First-principles data

compound; space group; method; mean distance from the V site to its 12 nearest neighbours [Å]
V6GaAl5; C2/m; DFT-PBEsol; 2.698
Si₂Ti₃V₂W; #6; DFT-PBEsol; 2.789